Calculated properties

α-cristobalite SiO2(101) with 4.9 single silanols per nm², reaction O-CrO2Cl* + H2O → O-CrO2(OH)* + HCl (co-reactant's ligand exchange; following O-H* + CrO2Cl2 → O-CrO2Cl* + HCl; the grafted Cr is bonded to one O of the surface), 1.63 nm² cell by transition-state theory on HSE06-D3(BJ)//r²SCAN+rVV10 (remark: r2SCAN+rVV10 missed its lab check on barriers; the products lie above the transition state) → log10 of the reaction rate per free site in s⁻¹ from the gas at 1 Torr and 100 °C -1.1, log10 of the reaction rate per free site in s⁻¹ from the gas at 1 Torr and 200 °C -0.3, log10 of the reaction rate per free site in s⁻¹ from the gas at 1 Torr and 300 °C 0.3, log10 of the reaction rate per free site in s⁻¹ from the gas at 1 Torr and 400 °C 0.7, common logarithm of the rate constant in s⁻¹ for the adsorbed reactant to cross the barrier at 100 °C 1.7, common logarithm of the rate constant in s⁻¹ for the adsorbed reactant to cross the barrier at 200 °C 4.2
one H2O molecule on free-standing monolayer h-BN with a triangular 16-atom hole (ten B and six N) whose 12 rim atoms are replaced by O, relaxed defect has inequivalent sides, one taken as the top by rev-vdW-DF2 on r²SCAN+rVV10 geometries (remark: r2SCAN+rVV10 missed its lab check on the few such cases measured) → upper-side physisorption energy E_ads, negative for binding -0.320 eV, E_ads at the in-pore minimum (free-gas reference, negative if exothermic) -0.31 eV
hydroxylated TiO2 (anatase) (001), 4.7 terminal OH/nm^2, reaction O-H* + AlCl3 → O-AlCl2* + HCl (first ligand exchange), in-plane supercell area 1.28 nm² by r²SCAN+rVV10 (remark: this method missed its lab check on barriers) → barrier height referenced to the adsorbed state 0.83 eV, E_TS − E(separated reactants) -1.40 eV, E_a,rev (from an intermediate) 0.71 eV
non-crystalline In-Ga oxide of metal composition In:Ga = 2:1, O atom (bonded to 3 In and 1 Ga at 1.92 to 2.39 Å), no defects, quench #5 by LAK on r²SCAN geometries (remark: such values missed their lab check; a learned potential made the glass) → ¹⁷O NMR quadrupolar coupling parameter C_Q 2.44 MHz
diamond (carbon), V(C)–B(C) complex, total magnetic moment 1 μB for q = -2 and 0 μB for q = -3 by DFT-r2SCAN (remark: the pair isn't bound at some charges; an unsure charge correction; one charge would lose its carrier to a band) → ΔQ (-2/-3) 0.64 amu^½ Å, maximum atomic displacement between charge states -2 and -3 0.13 Å
SiO2/Si(001) (model 3), O atom (bonded to 2 Si at 1.62 to 1.63 Å with an angle of 143°; 4.3 Å from the defect's centre; 0.6 Å into the amorphous SiO2 from the interface) at a Si vacancy with added 2 H (charge 0; 3.4 Å into the Si from the interface) in a stack by r²SCAN ΔSCF on HSE06 geometries (remark: atoms' shifts narrowly missed their lab check; one small model of the interface) → ΔBE(O 1s) vs. the interior mean of defect-free amorphous SiO2 -0.87 eV
non-crystalline In-Ga oxide of metal composition In:Ga = 1:2, O atom (bonded to 2 In and 1 Ga; 2.41 Å from the defect) at an O vacancy with one H 2.7 Å away (charge -1; as H on metal; the missing O was bonded to 1 In and 2 Ga; the metals nearest to the vacant site are Ga at 0.8 Å, In at 2.3 Å, Ga at 2.8 Å, Ga at 3.2 Å and Ga at 3.5 Å) by HSE06 on r²SCAN geometries (remark: such values missed their lab check; a learned potential made the glass; metals trap two of the electrons, and in HSE06 such forms are almost never as stable as charge +1) → ¹⁷O NMR quadrupolar coupling parameter C_Q -3.77 MHz
short-circuited W(110)/HfO2(001)/W(110) capacitor with a polar Pca2_1 film, 8 cation planes thick, bcc W strained to fit the film, abrupt single-domain model, polarization counted from cubic fluorite, with 1/2 O added for each outermost cation at its top interface, at the bottom electrode by RPBE on r²SCAN+rVV10 geometries (remark: the same calculation in r2SCAN+rVV10 missed its lab check; includes any change in the interface's bonding) → switching-induced shift of the electron injection barrier (P away from minus toward the electrode) -0.47 eV